Relaxed structures from a DFT study of C on Si's site near the interface of SiO2 on 4H-SiC(11-20)

They can include metastable forms and reference structures, such as a clean host or a free molecule. Learned potentials proposed many of the starting structures, and made any amorphous part.

A periodic cell (C161H8O114Si211, charge +1, net moment 1 μB), relaxed in HSE06:
494
Lattice="10.6618 10.0772 0 -10.6618 10.0772 0 0.455 0.5969 26.1351" pbc="T T T"
C 8.119 12.194 0.532
C -6.131 7.073 0.65
C -4.259 9.516 0.608
C 6.485 9.506 0.575
Si -7.889 10.234 0.597
Si 2.804 10.22 0.635
C -7.852 12.148 0.586
C 2.833 12.136 0.592
C -2.561 12.178 0.551
Si 4.577 5.186 0.743
C 4.559 7.076 0.676
C -0.613 7.212 0.747
Si -4.333 7.619 0.666
Si 6.352 7.604 0.67
C -9.661 9.514 0.703
Si -2.552 10.273 0.729
Si 4.562 15.261 0.735
Si 1.013 2.636 0.758
C 0.926 4.525 0.784
C -4.333 4.59 0.829
Si -0.747 5.349 0.801
C 1.08 9.502 0.76
Si 8.153 10.309 0.754
Si 1.027 12.668 0.779
Si -4.332 12.796 0.785
Si 6.328 12.799 0.777
C 0.936 14.547 0.8
C -4.321 14.666 0.842
Si 1.128 17.724 0.822
Si 1.175 7.66 0.899
Si -0.742 15.318 0.881
C -0.57 17.133 0.99
Si 0.094 0.17 2.229
Si -1.643 2.734 2.156
C 3.68 4.542 2.25
C -3.402 7.1 2.22
C 7.25 7.089 2.242
Si -6.963 7.706 2.236
Si -1.622 7.76 2.24
C -7.026 9.61 2.171
C -1.655 9.643 2.24
C 3.69 9.605 2.197
C 9.002 9.64 2.243
Si -5.232 10.217 2.152
Si 0.122 10.226 2.235
Si 5.467 10.215 2.167
Si -6.973 12.736 2.192
Si 3.695 12.734 2.191
Si -1.655 12.759 2.173
C 3.678 14.622 2.25
C 0.113 2.045 2.25
C -1.641 4.616 2.28
Si -3.42 5.219 2.32
Si 1.908 5.153 2.297
Si 3.72 7.701 2.263
C -5.212 12.104 2.263
C 0.114 12.106 2.272
C 5.466 12.103 2.259
C -1.663 14.631 2.323
Si 1.902 15.225 2.288
Si -3.422 15.276 2.339
C 1.954 17.116 2.331
Si -1.657 17.824 2.289
C 1.984 7.021 2.38
C -9.649 9.596 3.741
C -4.327 9.603 3.717
C 6.354 9.604 3.732
Si -7.874 10.236 3.741
C -7.877 12.127 3.739
C -2.544 12.135 3.74
C 2.793 12.126 3.741
C 8.13 12.157 3.723
Si 1.008 2.672 3.795
C -4.32 4.565 3.817
C 1.011 4.551 3.821
Si -0.755 5.208 3.817
Si 4.569 5.187 3.797
C -6.068 7.092 3.762
C -0.75 7.106 3.786
C 4.604 7.087 3.788
Si -4.297 7.722 3.763
Si 1.034 7.707 3.831
Si 6.365 7.718 3.785
C 1.031 9.595 3.767
Si 2.805 10.234 3.753
Si -2.549 10.25 3.769
Si 8.114 10.267 3.779
Si -4.322 12.742 3.794
Si 1.009 12.743 3.798
Si 6.346 12.753 3.789
C -4.325 14.633 3.832
C 1.012 14.629 3.821
Si -0.761 15.265 3.832
Si 4.569 15.269 3.787
C -0.76 17.172 3.816
Si 1.021 17.78 3.811
Si 0.124 0.159 5.304
C 0.122 2.049 5.32
Si -1.649 2.688 5.298
C -1.648 4.573 5.334
C 3.679 4.562 5.324
Si -3.425 5.201 5.34
Si 1.908 5.193 5.346
C -3.417 7.096 5.304
C 7.246 7.092 5.321
Si -6.971 7.715 5.302
Si -1.643 7.723 5.319
Si 3.692 7.713 5.319
C -6.986 9.604 5.28
C -1.654 9.611 5.301
C 3.685 9.603 5.295
C 9.007 9.615 5.303
Si -5.209 10.233 5.283
Si 0.129 10.234 5.311
Si 5.457 10.236 5.293
C -5.21 12.124 5.32
C 0.123 12.125 5.327
C 5.459 12.129 5.315
Si -6.985 12.75 5.297
Si -1.653 12.753 5.303
Si 3.68 12.752 5.295
C -1.652 14.64 5.348
C 3.682 14.643 5.318
Si 1.908 15.271 5.341
C 1.914 17.168 5.333
Si -1.649 17.8 5.341
C 1.917 7.088 5.353
Si -3.426 15.271 5.351
C -6.082 7.094 6.832
C 4.581 7.092 6.847
Si -4.308 7.72 6.84
C -9.647 9.607 6.838
C -4.318 9.607 6.825
C 1.016 9.607 6.85
C 6.347 9.608 6.832
Si -7.87 10.237 6.832
Si -2.54 10.239 6.842
Si 2.793 10.237 6.84
Si 8.121 10.244 6.846
C -7.874 12.13 6.832
C -2.543 12.132 6.842
C 2.791 12.131 6.832
C 8.121 12.137 6.836
Si 1.013 2.678 6.863
C -4.313 4.569 6.865
C 1.018 4.566 6.873
Si -0.755 5.203 6.865
Si 4.574 5.197 6.861
C -0.752 7.098 6.852
Si 1.024 7.719 6.873
Si 6.352 7.719 6.853
Si -4.319 12.753 6.859
Si 1.014 12.755 6.865
Si 6.345 12.758 6.857
C -4.315 14.643 6.874
C 1.019 14.644 6.871
Si -0.756 15.276 6.871
Si 4.575 15.276 6.854
C -0.751 17.174 6.861
Si 1.024 17.795 6.863
C 0.122 2.059 8.4
Si -1.652 2.685 8.384
C -1.644 4.572 8.391
C 3.686 4.567 8.393
Si -3.418 5.203 8.395
Si 1.913 5.201 8.406
C -3.414 7.098 8.373
C 1.917 7.096 8.4
C 7.248 7.097 8.383
Si -6.969 7.719 8.37
Si -1.64 7.723 8.387
Si 3.692 7.718 8.381
C -6.982 9.607 8.367
C -1.651 9.612 8.377
C 3.681 9.607 8.376
C 9.011 9.613 8.377
Si -5.206 10.239 8.372
Si 0.125 10.242 8.391
Si 5.456 10.24 8.379
C -5.208 12.133 8.392
C 0.123 12.136 8.404
C 5.455 12.134 8.391
Si -6.985 12.756 8.375
Si -1.653 12.759 8.387
Si 3.678 12.757 8.374
C -1.645 14.648 8.395
C 3.687 14.645 8.386
Si -3.419 15.279 8.402
Si 1.913 15.278 8.402
C 1.918 17.174 8.39
Si -1.641 17.801 8.393
Si 0.124 20.32 8.385
Si 1.011 2.686 9.947
C -4.304 4.572 9.929
C 1.028 4.573 9.942
Si -0.746 5.206 9.921
Si 4.583 5.2 9.929
C -6.071 7.094 9.89
C -0.739 7.1 9.916
C 4.59 7.093 9.903
Si -4.297 7.723 9.909
Si 1.031 7.726 9.934
Si 6.364 7.724 9.918
C -9.651 9.617 9.921
C -4.318 9.613 9.909
C 1.011 9.617 9.929
C 6.344 9.614 9.915
Si -7.874 10.239 9.91
Si -2.542 10.243 9.915
Si 2.789 10.238 9.917
Si 8.12 10.244 9.915
C -7.878 12.131 9.899
C -2.546 12.137 9.921
C 2.785 12.13 9.899
C 8.116 12.139 9.918
Si -4.321 12.76 9.936
Si 1.011 12.762 9.949
Si 6.341 12.761 9.935
C -4.305 14.649 9.935
C 1.027 14.65 9.938
Si -0.747 15.282 9.922
Si 4.583 15.277 9.921
C -0.74 17.177 9.918
Si 1.031 17.803 9.925
C -1.628 4.577 11.45
C -3.38 7.103 11.434
C 7.281 7.103 11.442
Si -6.957 7.711 11.419
Si 3.705 7.711 11.433
C -6.985 9.602 11.444
C -1.655 9.62 11.447
C 9.006 9.621 11.445
Si -5.221 10.25 11.445
Si -6.995 12.756 11.431
Si 3.666 12.755 11.43
C 1.931 17.179 11.449
C 0.109 2.079 11.505
Si -1.661 2.69 11.456
C 3.696 4.561 11.462
Si -3.405 5.206 11.459
Si 1.93 5.208 11.477
C 1.931 7.102 11.461
Si -1.61 7.734 11.454
C 3.678 9.601 11.453
Si 5.441 10.25 11.453
Si 0.12 10.256 11.472
C -5.22 12.142 11.475
C 5.442 12.142 11.475
C 0.109 12.155 11.508
Si -1.661 12.766 11.458
C 3.695 14.637 11.452
C -1.629 14.654 11.451
Si -3.405 15.283 11.464
Si 1.93 15.285 11.471
Si -1.611 17.811 11.455
Si 0.118 20.334 11.465
C -6.01 7.036 12.886
C 4.653 7.036 12.905
Si -4.277 7.741 12.943
C -7.929 12.113 12.907
C 2.734 12.111 12.907
C -4.283 4.571 13.009
C 1.083 4.623 13.048
Si -0.709 5.233 12.962
Si 4.599 5.159 13.006
C -0.704 7.115 12.995
Si 1.079 7.745 13.014
Si 6.386 7.741 12.956
C -4.357 9.631 12.974
C 1.001 9.62 13.005
C 6.305 9.631 12.984
Si -7.897 10.233 12.977
Si -2.579 10.228 12.977
Si 2.768 10.232 12.988
Si 8.083 10.228 12.977
C -2.579 12.124 12.987
C 8.082 12.125 12.983
Si -4.333 12.764 13.029
Si 6.328 12.765 13.03
C -4.282 14.648 13.016
C 1.082 14.699 13.04
Si 4.599 15.237 12.993
Si -0.709 15.308 12.96
C -0.704 17.191 12.992
Si 1.076 17.822 13
C 0.999 19.698 12.996
Si 1.016 2.725 13.055
Si 1.016 12.8 13.058
Si -1.686 2.736 14.426
Si -6.801 7.686 14.382
Si 3.872 7.687 14.409
Si -7.093 12.674 14.429
Si 3.57 12.676 14.427
Si -1.685 12.812 14.431
C -1.625 4.616 14.466
Si -3.375 5.308 14.484
C -3.4 7.168 14.491
C 2.085 7.213 14.54
C 7.269 7.167 14.502
Si -1.64 7.707 14.515
C -6.948 9.527 14.471
C 3.721 9.529 14.487
C -1.674 9.561 14.457
C 8.99 9.56 14.454
Si 0.035 10.22 14.504
Si 10.697 10.222 14.496
C -1.621 14.692 14.466
Si -3.369 15.383 14.489
C 2.078 17.288 14.518
Si -1.633 17.782 14.515
C 0.058 2.043 14.58
C 3.728 4.5 14.592
Si 1.996 5.332 14.597
Si -5.219 10.226 14.56
Si 5.45 10.228 14.577
C -5.306 12.122 14.553
C 0.059 12.118 14.587
C 5.357 12.126 14.561
C 3.726 14.58 14.572
Si 1.995 15.408 14.584
H -2.169 9.938 15.359
H 8.498 9.937 15.358
H -7.783 12.16 15.628
H 2.875 12.171 15.626
O -5.902 7.275 15.717
O 4.781 7.283 15.747
O -4.228 5.018 15.844
O 0.96 5.069 15.82
O -0.963 6.931 15.839
O -7.604 9.484 15.777
O -4.464 9.478 15.813
O 3.061 9.491 15.792
O 6.213 9.48 15.83
O -5.178 12.768 15.849
O 0.967 15.14 15.812
O -0.951 17.005 15.836
O 0.563 19.549 15.846
Si -0.646 5.325 15.898
O 0.561 9.469 15.854
O 8.453 12.425 15.948
O 5.472 12.782 15.854
O -4.218 15.088 15.851
Si -0.638 15.398 15.897
Si 1.785 18.493 15.941
O 0.332 2.446 15.965
Si -4.37 7.835 15.958
Si 6.319 7.837 15.984
Si 1.79 8.422 15.964
O -2.21 12.428 15.953
O 0.331 12.518 15.975
Si -5.656 14.354 15.982
Si 4.99 14.371 15.967
Si -0.979 2.826 16.916
Si -0.98 12.899 16.926
O -1.064 4.44 17.2
O -1.055 14.516 17.202
O 1.662 17.707 17.336
O 4.417 4.595 17.437
O -3.741 7.529 17.427
O 6.995 7.536 17.445
O 1.686 7.66 17.376
O 4.359 14.714 17.4
O -0.979 2.097 18.321
O -0.994 12.171 18.333
Si -3.51 8.169 18.907
Si 7.238 8.158 18.938
Si 1.762 17.889 18.93
Si 1.738 7.876 18.972
O -2.059 8.898 18.975
O 8.668 8.939 19.012
Si -6.057 14.381 19.002
Si 4.546 14.388 18.958
O -7.324 8.058 19.184
O 5.906 9.044 19.182
O -4.804 9.12 19.154
O 3.313 8.126 19.261
O 0.621 8.993 19.349
O -6.455 12.863 19.307
O 3.9 12.967 19.267
O 6.113 14.359 19.322
O 0.683 19.025 19.36
O -4.526 14.579 19.466
O 3.841 10.513 19.63
O -7.007 10.444 19.667
O 3.666 5.279 19.846
O 1.425 16.573 19.821
Si -1.309 2.18 19.891
O 1.413 6.58 19.894
Si -6.257 9.055 19.854
Si 4.454 9.073 19.879
Si -1.358 12.247 19.898
O 3.795 15.465 19.874
Si -0.84 9.263 19.998
Si -0.752 19.369 20.008
O -3.493 7.12 20.128
O -2.891 12.654 20.145
O 1.808 2.178 20.218
O 7.353 7.159 20.206
Si -7.288 11.882 20.249
Si 3.296 11.862 20.237
O 7.802 12.556 20.171
O 1.695 12.016 20.268
O -1.036 10.788 20.46
O 9.777 10.824 20.456
Si 6.885 13.795 20.623
O -0.454 3.286 20.689
O -0.469 13.319 20.711
Si -3.746 13.89 20.709
Si 2.479 5.768 20.808
Si 2.495 15.794 20.766
Si 1.022 3.086 21.292
O -2.924 4.904 21.286
Si 1.004 13.061 21.293
O 1.8 14.464 21.342
O -0.921 8.463 21.392
O -6.073 8.657 21.408
O 4.638 8.714 21.443
O -2.838 15.021 21.415
O 1.71 4.527 21.481
O -0.812 18.646 21.462
Si -3.485 6.385 21.564
O 5.827 13.36 21.742
Si -3.332 16.528 21.657
O -6.886 11.928 21.808
O 3.702 11.947 21.798
O -4.789 13.41 21.826
O 3.152 6.622 22.01
O 3.024 16.689 22.015
O -4.993 6.38 22.162
O 5.821 6.507 22.241
Si -6.25 7.374 22.371
Si 4.498 7.427 22.405
O -2.537 7.025 22.702
Si -5.612 12.34 22.686
Si 4.984 12.359 22.655
O 1.021 2.363 22.76
Si -1.661 8.374 22.813
O 0.999 12.416 22.786
O -2.339 17.184 22.794
Si -1.605 18.615 22.843
O -4.726 11.046 22.996
O 5.876 11.066 22.984
O -2.664 9.586 23.152
O 7.98 9.662 23.16
O -6.259 7.891 23.899
O 4.433 7.919 23.934
Si -3.452 10.749 23.942
Si 7.146 10.819 23.919
O -0.528 8.28 23.973
O -2.554 12.101 23.969
O 8.107 12.118 23.972
O 4.547 13.026 24.043
O -0.369 18.907 24.018
Si 0.876 3.178 24.146
O -0.611 3.798 24.062
O -6.116 12.99 24.064
O -0.608 13.867 24.111
Si 0.863 13.212 24.179
O 2.237 4.049 24.36
O 2.223 14.1 24.361
O -3.072 4.567 24.453
O -3.034 14.642 24.483
Si -2.001 3.341 24.771
Si -2 13.373 24.792
C -0.276 19.715 25.02
Si 3.646 3.676 25.139
Si 3.632 13.747 25.141
Si -6.714 8.336 25.364
Si 3.968 8.347 25.402
Si -0.359 8.969 25.416
O -4.185 10.472 25.391
O 6.517 10.47 25.381
O 0.906 20.028 25.403
Si -2.904 5.795 25.528
O -3.224 7.408 25.476
O 7.451 7.404 25.478
O -6.829 9.976 25.47
O 3.887 9.983 25.503
O -1.516 10.097 25.548
O 9.338 10.132 25.526
O 0.777 2.445 25.602
O 4.324 5.094 25.561
O 0.969 9.937 25.552
O 0.78 12.498 25.635
O 4.305 15.171 25.558
Si -2.871 15.869 25.552
O 2.437 17.832 25.65
O -1.298 5.63 25.708
O 2.482 7.737 25.72
H -4.642 12.966 25.747
H 6.027 12.954 25.739
O -1.258 15.784 25.73
H 1.866 15.569 26.049
H 1.905 5.528 26.052

A periodic cell (C161H8O114Si211), relaxed in HSE06:
494
Lattice="10.6618 10.0772 0 -10.6618 10.0772 0 0.455 0.5969 26.1351" pbc="T T T"
C 8.117 12.145 0.534
C -2.568 12.189 0.535
C -4.262 9.513 0.606
C 6.415 9.518 0.629
Si -7.934 10.212 0.592
Si 2.786 10.233 0.64
C -7.858 12.138 0.588
C 2.811 12.157 0.594
Si 4.558 5.184 0.736
C -6.122 7.068 0.656
C 4.534 7.073 0.677
C -0.621 7.215 0.749
Si -4.329 7.61 0.663
Si 6.325 7.617 0.666
C -9.681 9.487 0.722
Si 8.146 10.215 0.749
Si -2.559 10.283 0.723
Si 4.567 15.254 0.727
Si -0.765 15.477 0.748
C -0.654 17.391 0.672
Si 1.008 2.623 0.763
C 0.922 4.521 0.784
C -4.329 4.574 0.83
Si -0.749 5.345 0.799
C 1.066 9.512 0.76
Si 1.007 12.725 0.77
Si -4.344 12.798 0.778
Si 6.334 12.776 0.776
C 0.91 14.63 0.768
C -4.34 14.667 0.831
Si 1.163 7.668 0.902
Si 1.146 17.739 0.854
Si -1.648 2.71 2.147
Si -5.244 10.218 2.146
Si -1.65 12.816 2.132
Si 0.106 0.158 2.237
C 3.671 4.541 2.249
C -3.401 7.099 2.222
C 7.256 7.11 2.223
Si -6.967 7.706 2.238
Si -1.626 7.767 2.238
C -7.034 9.61 2.171
C 3.665 9.614 2.206
C -1.659 9.655 2.233
Si 0.114 10.25 2.228
Si 5.442 10.222 2.174
Si -6.98 12.732 2.186
Si 3.689 12.743 2.189
C 3.67 14.626 2.242
Si -1.63 17.854 2.231
C 0.112 2.042 2.261
C -1.644 4.607 2.276
Si -3.42 5.214 2.316
Si 1.9 5.153 2.294
Si 3.706 7.709 2.261
C 9.002 9.653 2.282
C -5.216 12.105 2.26
C 0.108 12.136 2.262
C 5.454 12.108 2.265
C -1.64 14.718 2.251
Si 1.894 15.24 2.281
Si -3.423 15.304 2.312
C 1.972 7.025 2.381
C 1.954 17.11 2.351
C -4.326 9.613 3.713
C 6.343 9.613 3.737
Si -7.877 10.238 3.743
C -7.879 12.129 3.741
C 2.785 12.134 3.742
C -2.538 12.169 3.715
C 8.122 12.163 3.73
Si 1.004 2.673 3.794
C -4.325 4.57 3.817
C 1.007 4.555 3.822
Si -0.76 5.207 3.811
Si 4.568 5.194 3.785
C -6.067 7.098 3.765
C -0.756 7.109 3.785
C 4.602 7.095 3.782
Si -4.297 7.728 3.759
Si 1.025 7.716 3.828
Si 6.368 7.729 3.768
C -9.646 9.604 3.767
C 1.017 9.607 3.766
Si 2.791 10.242 3.755
Si -2.551 10.273 3.754
Si 8.11 10.272 3.785
Si -4.323 12.756 3.78
Si 1.004 12.756 3.793
Si 6.341 12.757 3.788
C -4.322 14.647 3.814
C 1.008 14.637 3.814
Si -0.759 15.29 3.797
Si 4.565 15.275 3.78
C -0.754 17.187 3.771
Si 1.025 17.793 3.815
Si 0.123 0.165 5.311
C 0.119 2.055 5.326
Si -1.653 2.692 5.296
C -1.652 4.578 5.334
C 3.68 4.569 5.319
Si -3.428 5.206 5.336
Si 1.906 5.199 5.34
C -3.419 7.103 5.305
C 7.247 7.101 5.309
Si -6.971 7.721 5.302
Si -1.648 7.732 5.314
Si 3.691 7.72 5.312
C -6.983 9.61 5.285
C -1.661 9.624 5.295
C 3.679 9.61 5.297
C 9.005 9.622 5.311
Si -5.208 10.241 5.278
Si 0.123 10.244 5.308
Si 5.453 10.242 5.292
C -5.206 12.134 5.313
C 0.12 12.134 5.324
C 5.454 12.134 5.319
Si -6.985 12.756 5.291
Si -1.653 12.769 5.287
Si 3.676 12.758 5.293
C 3.679 14.649 5.316
C -1.65 14.656 5.323
Si -3.426 15.282 5.334
Si 1.905 15.278 5.334
C 1.914 17.173 5.339
Si -1.645 17.808 5.31
C 1.915 7.096 5.35
C -6.083 7.099 6.835
C 4.581 7.098 6.844
Si -4.309 7.726 6.838
Si 6.354 7.725 6.843
C -9.647 9.614 6.848
C -4.318 9.615 6.824
C 1.012 9.614 6.849
C 6.345 9.614 6.834
Si -7.87 10.243 6.831
Si -2.542 10.249 6.836
Si 2.79 10.243 6.838
Si 8.12 10.248 6.847
C -7.873 12.137 6.831
C -2.542 12.143 6.832
C 2.788 12.137 6.833
C 8.119 12.142 6.839
C -0.752 17.181 6.845
Si 1.012 2.684 6.861
C -4.315 4.574 6.866
C 1.017 4.573 6.872
Si -0.757 5.209 6.861
Si 4.574 5.203 6.854
C -0.754 7.106 6.85
Si 1.023 7.726 6.87
Si -4.319 12.762 6.851
Si 1.011 12.761 6.86
Si 6.342 12.762 6.855
C 1.017 14.65 6.867
C -4.314 14.651 6.864
Si -0.757 15.285 6.854
Si 4.573 15.281 6.851
Si 1.024 17.802 6.863
C 0.122 2.064 8.404
Si -1.653 2.689 8.384
C -1.644 4.578 8.391
C 3.687 4.573 8.39
Si -3.419 5.208 8.393
Si 1.912 5.206 8.403
C -3.415 7.103 8.374
C 1.917 7.102 8.399
C 7.248 7.102 8.379
Si -6.97 7.723 8.37
Si -1.641 7.729 8.384
Si 3.692 7.723 8.378
C -6.981 9.612 8.37
C -1.653 9.618 8.375
C 3.68 9.612 8.377
C 9.011 9.617 8.38
Si -5.206 10.245 8.37
Si 0.124 10.248 8.389
Si 5.455 10.244 8.378
Si 10.787 10.248 8.388
C -5.207 12.139 8.389
C 0.122 12.141 8.403
C 5.454 12.139 8.393
Si -6.985 12.761 8.372
Si -1.653 12.766 8.379
Si 3.676 12.761 8.373
C 3.686 14.65 8.386
C -1.644 14.654 8.385
Si -3.419 15.285 8.393
Si 1.912 15.283 8.399
C 1.917 17.179 8.393
Si -1.64 17.805 8.382
Si 1.011 2.69 9.948
C -4.304 4.576 9.93
C 1.028 4.577 9.942
Si -0.746 5.209 9.92
Si 4.583 5.204 9.925
C -6.071 7.097 9.893
C -0.74 7.104 9.916
C 4.591 7.097 9.902
Si -4.297 7.728 9.908
Si 1.032 7.729 9.932
Si 6.365 7.727 9.914
C -9.65 9.621 9.926
C -4.318 9.617 9.91
C 1.011 9.621 9.929
C 6.344 9.617 9.916
Si -7.873 10.243 9.911
Si -2.541 10.247 9.912
Si 2.789 10.241 9.916
Si 8.12 10.247 9.915
C -7.877 12.135 9.9
C -2.545 12.142 9.918
C 2.784 12.134 9.901
C 8.117 12.142 9.921
Si -4.32 12.764 9.932
Si 1.011 12.766 9.947
Si 6.341 12.764 9.935
C -4.303 14.653 9.931
C 1.027 14.653 9.938
Si -0.747 15.286 9.915
Si 4.583 15.281 9.921
C -0.74 17.181 9.913
Si 1.031 17.806 9.926
C -3.38 7.105 11.435
C 7.282 7.106 11.442
Si -6.957 7.714 11.422
Si 3.708 7.713 11.434
C -6.984 9.604 11.448
C -1.654 9.623 11.447
C 9.007 9.623 11.447
Si -5.22 10.253 11.446
Si -6.994 12.758 11.43
Si 3.667 12.757 11.43
C -1.628 14.656 11.448
C 0.11 2.082 11.509
Si -1.66 2.692 11.458
C -1.627 4.58 11.452
C 3.698 4.564 11.461
Si -3.405 5.209 11.459
Si 1.931 5.211 11.476
C 1.933 7.105 11.461
Si -1.609 7.736 11.455
C 3.679 9.603 11.454
Si 0.121 10.258 11.471
Si 5.442 10.252 11.453
C -5.218 12.145 11.474
C 5.443 12.144 11.477
C 0.11 12.158 11.508
Si -1.66 12.768 11.455
C 3.696 14.639 11.455
Si -3.404 15.286 11.461
Si 1.93 15.287 11.471
C 1.931 17.182 11.454
Si -1.61 17.813 11.452
Si 0.12 20.337 11.467
C -6.011 7.038 12.892
C 4.656 7.038 12.907
Si -4.277 7.742 12.945
C -7.927 12.115 12.909
C 2.735 12.112 12.909
C -4.283 4.572 13.011
C 1.084 4.625 13.049
Si -0.709 5.233 12.965
Si 4.601 5.161 13.006
C -0.702 7.115 12.998
Si 1.082 7.745 13.014
Si 6.389 7.742 12.958
C -4.357 9.632 12.976
C 1.003 9.621 13.006
C 6.306 9.632 12.986
Si -7.896 10.235 12.982
Si -2.577 10.228 12.978
Si 2.771 10.232 12.989
Si 8.085 10.229 12.979
C -2.578 12.125 12.986
C 8.084 12.126 12.988
Si -4.331 12.766 13.028
Si 6.33 12.766 13.031
C -4.28 14.65 13.015
C 1.084 14.7 13.043
Si 4.599 15.238 12.997
Si -0.708 15.31 12.959
C -0.703 17.192 12.991
Si 1.077 17.824 13.006
C 1 19.7 12.999
Si 1.017 2.727 13.059
Si 1.017 12.801 13.059
Si -1.685 2.734 14.434
Si -6.802 7.687 14.39
Si 3.88 7.687 14.415
Si -7.09 12.675 14.43
Si 3.571 12.676 14.428
Si -1.683 12.812 14.43
C -1.625 4.613 14.47
Si -3.375 5.306 14.486
C -3.399 7.166 14.492
C 2.091 7.212 14.54
C 7.272 7.169 14.508
Si -1.638 7.703 14.519
C -6.948 9.529 14.479
C 3.723 9.529 14.489
C -1.672 9.559 14.459
C 8.993 9.56 14.455
Si 0.037 10.219 14.505
Si 10.699 10.224 14.498
C -1.62 14.692 14.466
Si -3.369 15.385 14.49
C 2.077 17.291 14.532
Si -1.631 17.782 14.515
C 0.06 2.043 14.587
C 3.731 4.501 14.592
Si 1.998 5.332 14.598
Si -5.218 10.226 14.563
Si 5.453 10.227 14.578
C -5.303 12.122 14.553
C 0.06 12.117 14.588
C 5.359 12.125 14.56
C 3.727 14.579 14.58
Si 1.996 15.409 14.589
H -2.167 9.936 15.361
H 8.5 9.936 15.359
H -7.78 12.162 15.629
H 2.879 12.168 15.628
O -5.9 7.275 15.724
O -4.227 5.016 15.847
O 0.961 5.064 15.82
O -0.962 6.922 15.842
O 4.792 7.289 15.755
O -7.601 9.486 15.788
O -4.461 9.475 15.816
O 3.062 9.492 15.793
O 6.219 9.485 15.833
O -5.174 12.768 15.848
O 0.968 15.137 15.817
O -0.946 17.004 15.834
O 0.564 19.555 15.849
Si -0.645 5.314 15.905
O 0.563 9.464 15.855
O 5.478 12.777 15.853
O -4.217 15.089 15.852
Si -0.637 15.396 15.898
O 0.334 2.436 15.975
Si -4.366 7.832 15.962
Si 6.332 7.844 16.001
Si 1.794 8.418 15.965
O -2.209 12.427 15.951
O 8.456 12.419 15.956
O 0.331 12.517 15.975
Si -5.655 14.354 15.984
Si 4.994 14.364 15.977
Si 1.785 18.499 15.961
Si -0.976 2.806 16.934
Si -0.98 12.896 16.928
O -1.056 4.424 17.207
O -1.057 14.514 17.201
O 4.412 4.588 17.438
O -3.73 7.517 17.424
O 1.693 7.646 17.369
O 4.374 14.685 17.419
O 1.645 17.739 17.369
O 7.025 7.552 17.458
O -0.984 2.067 18.335
O -0.992 12.166 18.331
Si -3.499 8.138 18.915
Si 1.757 7.839 18.969
Si 7.249 8.117 18.987
O -2.048 8.871 18.981
Si -6.053 14.356 19.001
Si 4.569 14.351 18.977
Si 1.756 17.863 18.972
O -7.325 8.027 19.213
O 3.332 8.089 19.248
O 8.693 8.85 19.159
O 5.925 9.027 19.199
O -4.797 9.08 19.165
O -6.514 12.856 19.298
O 3.923 12.93 19.288
O 6.136 14.318 19.337
O 0.636 8.949 19.356
O -4.507 14.491 19.428
O 0.683 18.964 19.482
O -6.978 10.423 19.647
O 3.839 10.471 19.619
O 1.445 16.506 19.809
Si -1.302 2.128 19.914
O 3.724 5.288 19.865
O 1.436 6.532 19.874
Si -6.25 9.028 19.866
Si 4.466 9.038 19.883
Si -1.338 12.222 19.903
O 3.825 15.431 19.893
Si -0.824 9.231 20.002
O -3.476 7.08 20.127
O 1.785 2.104 20.221
O 7.279 7.072 20.214
Si -7.305 11.845 20.247
O 7.809 12.514 20.191
O -2.874 12.6 20.169
Si -0.74 19.299 20.18
Si 3.323 11.817 20.256
O 1.722 11.981 20.289
O -0.998 10.761 20.448
O 9.78 10.785 20.503
Si 6.898 13.754 20.647
O -0.45 3.254 20.69
O -0.444 13.293 20.708
Si -3.749 13.837 20.703
Si 2.501 5.734 20.806
Si 2.517 15.758 20.775
Si 1.024 3.04 21.295
O -2.92 4.872 21.305
Si 1.025 13.03 21.302
O 1.745 4.471 21.445
O -0.917 8.441 21.398
O -6.067 8.645 21.422
O 4.635 8.674 21.444
O 1.83 14.427 21.356
O -2.862 14.968 21.42
Si -3.479 6.356 21.572
Si -3.356 16.477 21.686
O -0.749 18.633 21.658
O -6.902 11.886 21.805
O 3.747 11.867 21.811
O 5.835 13.32 21.761
O -4.819 13.364 21.795
O 3.13 6.601 22.02
O 3.034 16.669 22.015
O -4.987 6.367 22.166
O 5.793 6.456 22.273
Si -6.246 7.36 22.384
Si 4.485 7.396 22.419
O -2.531 7.005 22.705
Si -5.632 12.31 22.684
Si 5.021 12.295 22.68
O 1.026 2.334 22.762
Si -1.664 8.359 22.819
O 1.01 12.392 22.797
O -2.36 17.098 22.808
O -4.737 11.023 22.995
O 5.934 11.02 23.006
O -2.671 9.571 23.146
Si -1.543 18.482 23.064
O 8.012 9.553 23.262
O -6.256 7.875 23.91
O 4.407 7.918 23.937
Si -3.459 10.736 23.939
O -0.53 8.279 23.977
Si 7.197 10.745 23.963
O -2.565 12.089 23.96
O 8.143 12.06 23.985
O 4.539 12.98 24.047
O -0.608 3.767 24.073
O -6.124 12.979 24.056
O -0.626 13.85 24.071
Si 0.87 3.128 24.159
Si 0.853 13.214 24.175
O -0.481 18.435 24.333
O 2.227 4.019 24.358
O 2.223 14.093 24.356
O -3.058 4.524 24.466
O -3.087 14.616 24.46
Si -1.99 3.285 24.786
Si -2.019 13.375 24.771
Si 3.635 3.658 25.139
Si 3.636 13.736 25.133
Si -6.714 8.334 25.374
Si 3.95 8.354 25.406
Si -0.368 8.972 25.419
O -4.19 10.458 25.388
O 6.494 10.499 25.42
Si -2.897 5.768 25.525
O -3.224 7.387 25.477
O 7.393 7.391 25.47
O -6.83 9.971 25.471
O 3.869 9.991 25.509
O -1.527 10.098 25.543
O 4.317 15.159 25.543
Si -2.922 15.86 25.516
O 0.779 2.421 25.62
O 4.309 5.083 25.555
O 0.953 9.952 25.555
O 0.757 12.529 25.642
C -0.399 19.044 25.579
O 0.753 19.916 25.564
O -1.289 5.632 25.7
O 2.462 7.747 25.719
O 9.187 9.817 25.695
H 6.013 12.948 25.747
H -4.657 12.954 25.748
O -1.311 15.737 25.667
O 2.462 17.81 25.692
H 1.902 5.519 26.049
H 1.909 15.611 26.039
